First-principles data

compound; case; theory; remark; quadrupolar coupling C_Q(²H) [MHz]; EFG tensor asymmetry
amorphous In-Ga-Zn oxide (In:Ga:Zn = 4:2:3); "H atom (neighbours Ga at 1.60 Å (which has 3 O), Zn at 1.96 Å (4 O); nearest O at 2.34 and 2.46 Å) at interstitial H (charge -1; as H on metal; nearest metals Ga at 1.6 Å, Zn at 2.0 Å, In at 2.7 Å, Zn at 3.0 Å and Zn at 3.3 Å)"; HSE06 on r2SCAN geometries; "such values missed their lab check, which had only other elements; a learned potential made the glass; usually not the lowest form at this charge"; 0.060; 0.43
amorphous InGaZnO4 (a-InGaZnO4); "H atom (neighbours Zn at 1.74 Å (which has 3 O), In at 1.97 Å (4 O); nearest O at 2.68 and 2.78 Å) at an O vacancy holding one H (charge -1; as H on metal; the missing O was bonded to 1 In and 2 Zn; nearest metals Zn at 1.9 Å, In at 2.2 Å, Zn at 2.4 Å, Ga at 3.0 Å and Zn at 3.5 Å)"; r²SCAN; "such values missed their lab check, which had only other elements; a learned potential made the glass; metals trap two of the electrons, and in HSE06 such forms are almost never as stable as charge +1"; 0.056; 0.09
a-In–Ga–Zn–O with cation ratio In:Ga:Zn = 5:1:3; "H atom (neighbours In at 1.84 Å (which has 4 O), In at 1.89 Å (5 O); nearest O at 2.56 and 2.75 Å) at an O vacancy holding one H (charge -1; as H on metal; the missing O was bonded to 2 In, 1 Ga and 1 Zn; nearest metals In at 1.8 Å, In at 1.9 Å, In at 2.7 Å, In at 3.3 Å and Ga at 3.6 Å)"; LAK on r2SCAN geometries; "such values missed their lab check, which had only other elements; a learned potential made the glass; it may ionize in a larger cell; metals trap two of the electrons, and in HSE06 such forms are almost never as stable as charge +1"; 0.079; 0.09
amorphous ternary oxide containing indium and gallium in a mole ratio of 1 to 1; "H atom (neighbours Ga at 1.65 Å (which has 3 O), In at 1.95 Å (5 O); nearest O at 2.52 and 2.61 Å) at an O vacancy holding two H (charge +2; as one H on metal and a hydroxyl; the missing O was bonded to 1 In and 2 Ga; nearest metals In at 2.0 Å, Ga at 2.2 Å, Ga at 2.2 Å, Ga at 3.2 Å and In at 3.3 Å)"; HSE06 on r2SCAN geometries; "such values missed their lab check, which had only other elements; a learned potential made the glass; the structure isn't a minimum in HSE06"; 0.077; 0.21
amorphous In-Ga-Zn oxide (In:Ga:Zn = 2:2:1); "H atom (of a hydroxyl; nearest O at 0.990 and 1.69 Å; its O has Ga at 1.97 Å (which has 5 O), Ga at 1.99 Å (5 O), Zn at 2.37 Å (5 O)) at interstitial H (charge +1; as a hydroxyl; nearest metals Ga at 2.3 Å, Ga at 2.5 Å, Ga at 2.5 Å, In at 2.6 Å and Zn at 3.0 Å)"; HSE06 on r2SCAN geometries; "such values missed their lab check, which had only other elements; a learned potential made the glass"; 0.213; 0.03
a-In–Ga–Zn–O with cation ratio In:Ga:Zn = 1:3:2; "H atom (of a hydroxyl; nearest O at 0.971 and 2.23 Å; its O has Zn at 2.04 Å (which has 4 O), In at 2.13 Å (5 O), Zn at 2.36 Å (5 O)) at interstitial H (charge +1; as a hydroxyl; nearest metals Zn at 2.4 Å, Zn at 2.5 Å, In at 2.6 Å, Zn at 2.7 Å and Zn at 3.0 Å)"; LAK on r2SCAN geometries; "such values missed their lab check, which had only other elements; a learned potential made the glass"; 0.283; 0.04
a-In–Ga–Zn–O with cation ratio In:Ga:Zn = 2:1:1; "H atom (of a hydroxyl; nearest O at 0.993 and 1.76 Å; its O has In at 2.24 Å (which has 6 O), In at 2.39 Å (5 O), In at 2.44 Å (6 O)) at interstitial H (charge -1; as a hydroxyl; nearest metals In at 2.5 Å, In at 2.7 Å, Zn at 2.8 Å, Zn at 2.8 Å and In at 2.9 Å)"; r²SCAN; "such values missed their lab check, which had only other elements; a learned potential made the glass; the structure isn't a minimum in HSE06; metals trap two of the electrons, and in HSE06 such forms are almost never as stable as charge +1; includes a lasting rearrangement of the glass"; 0.210; 0.03
amorphous ternary oxide containing indium and gallium in a mole ratio of 3 to 1; "H atom (of a hydroxyl; nearest O at 0.980 and 2.12 Å; its O has Ga at 1.93 Å (which has 4 O), In at 2.23 Å (6 O)) at interstitial H (charge +1; as a hydroxyl; nearest metals Ga at 2.5 Å, In at 2.7 Å, Ga at 2.9 Å, Ga at 3.2 Å and In at 3.2 Å)"; r²SCAN; "such values missed their lab check, which had only other elements; a learned potential made the glass"; 0.253; 0.05
amorphous In2O3; "H atom (neighbours In at 1.81 Å (which has 5 O), In at 2.21 Å (5 O); nearest O at 2.53 and 2.76 Å) at an O vacancy holding one H (charge +1; as H on metal; the missing O was bonded to 4 In; nearest metals In at 2.0 Å, In at 2.5 Å, In at 2.6 Å, In at 3.0 Å and In at 3.7 Å)"; LAK on r2SCAN geometries; "such values missed their lab check, which had only other elements; a learned potential made the glass"; 0.045; 0.43
a-In–Ga–Zn–O with cation ratio In:Ga:Zn = 2:1:3; "H atom (neighbours In at 1.88 Å (which has 5 O), In at 2.07 Å (5 O); nearest O at 2.62 and 2.75 Å) at an O vacancy holding two H (charge 0; as two H on metals; the missing O was bonded to 1 In and 2 Zn; nearest metals Zn at 2.2 Å, In at 2.2 Å, Zn at 2.4 Å, In at 2.9 Å and Zn at 3.2 Å)"; LAK on r2SCAN geometries; "such values missed their lab check, which had only other elements; a learned potential made the glass"; 0.034; 0.83
amorphous ternary oxide containing indium and zinc in a mole ratio of 1 to 3; "H atom (of a hydroxyl; nearest O at 1.003 and 1.65 Å; its O has Zn at 2.03 Å (which has 4 O), Zn at 2.04 Å (4 O), Zn at 2.09 Å (4 O)) at interstitial H (charge +1; as a hydroxyl; nearest metals Zn at 2.3 Å, Zn at 2.4 Å, Zn at 2.4 Å, Zn at 2.6 Å and Zn at 2.6 Å)"; LAK on r2SCAN geometries; "such values missed their lab check, which had only other elements; a learned potential made the glass"; 0.180; 0.02
a-In–Ga–Zn–O with cation ratio In:Ga:Zn = 1:3:6; "H atom (neighbours Zn at 1.70 Å (which has 3 O), Zn at 1.75 Å (3 O); nearest O at 2.55 and 2.65 Å) at interstitial H (charge -1; as H on metal; nearest metals Zn at 1.7 Å, Zn at 1.7 Å, Zn at 2.9 Å, Ga at 3.0 Å and Zn at 3.3 Å)"; r²SCAN; "such values missed their lab check, which had only other elements; a learned potential made the glass; usually not the lowest form at this charge; includes a lasting rearrangement of the glass"; 0.060; 0.18